Crystal	Symmetry	Theory	450 nm reflectance [%]	550 nm reflectance [%]	633 nm reflectance [%]	650 nm reflectance [%]
tetragonal CaNi$_2$Sb$_2$	P4/nmm, no. 129	r2SCAN	35	37	44	47